Calculated properties

zirconium titanium palladium oxide (ZrTi2PdO) in I4/mcm, No. 140 / DFT-r2SCAN / electronic density of states at the Fermi level N(EF) 0.59 per eV per atom
YNiRuB2 in I-4m2 / DFT-r2SCAN / electronic density of states at the Fermi level N(EF) 0.30 per eV per atom
LuPtP in P-6m2 / DFT-r2SCAN / electronic density of states at the Fermi level N(EF) 0.32 per eV per atom
ZrTi2Ni4As4 in Pm / DFT-r2SCAN / electronic density of states at the Fermi level N(EF) 0.20 per eV per atom
Cr4Mn2Ga3C3 in C2/c / DFT-r2SCAN / electronic density of states at the Fermi level N(EF) 0.31 per eV per atom
intermetallic MnCo6Al5 in Cmmm, No. 65 / DFT-r2SCAN / electronic density of states at the Fermi level N(EF) 0.37 per eV per atom
SrPt2Al in R-3m / DFT-r2SCAN / electronic density of states at the Fermi level N(EF) 0.39 per eV per atom
intermetallic ZrNb2Mo in Immm, No. 71 / DFT-r2SCAN / electronic density of states at the Fermi level N(EF) 1.07 per eV per atom
AlB2-type NbB2 / DFT-r2SCAN / electronic density of states at the Fermi level N(EF) 0.33 per eV per atom
plutonium aluminum silicide (PuAl2Si2) in Imma, No. 74 / DFT-r2SCAN / electronic density of states at the Fermi level N(EF) 0.37 per eV per atom
Pt2SbTe3 in P-3m1, No. 164 / r²SCAN+rVV10 / electronic density of states at the Fermi level N(EF) 0.32 per eV per atom
lanthanum nickel carbide (La3NiC4) in C2/m, No. 12 / DFT-r2SCAN / electronic density of states at the Fermi level N(EF) 0.54 per eV per atom
ZrPt9In2 in P4/mmm / DFT-r2SCAN / electronic density of states at the Fermi level N(EF) 0.57 per eV per atom
intermetallic Fe2VGa in P4/mmm, No. 123 / DFT-r2SCAN / electronic density of states at the Fermi level N(EF) 0.38 per eV per atom
intermetallic NiRhSn4 in I4/mcm, No. 140 / DFT-r2SCAN / electronic density of states at the Fermi level N(EF) 0.37 per eV per atom
intermetallic ZrNi6Al6 in Immm, No. 71 / DFT-r2SCAN / electronic density of states at the Fermi level N(EF) 0.48 per eV per atom
ScMgTi2N in P4/mmm / DFT-r2SCAN / electronic density of states at the Fermi level N(EF) 0.43 per eV per atom
cesium lithium uranium telluride (Cs3LiU2Te6) in C2/m, No. 12 / r²SCAN+rVV10 / electronic density of states at the Fermi level N(EF) 0.21 per eV per atom
Ca6MgZn2 in Immm / DFT-r2SCAN / electronic density of states at the Fermi level N(EF) 0.97 per eV per atom
intermetallic Y4RhCu2Zn in R-3m, No. 166 / DFT-r2SCAN / electronic density of states at the Fermi level N(EF) 0.61 per eV per atom
MgGa3Sn in Pmmn / DFT-r2SCAN / electronic density of states at the Fermi level N(EF) 0.39 per eV per atom
CaAgZnAl in F-43m / DFT-r2SCAN / electronic density of states at the Fermi level N(EF) 0.32 per eV per atom
NiRuPt14 in Amm2 / DFT-r2SCAN / electronic density of states at the Fermi level N(EF) 1.33 per eV per atom
intermetallic Sr6Rh2Ag in P-31m, No. 162 / DFT-r2SCAN / electronic density of states at the Fermi level N(EF) 0.60 per eV per atom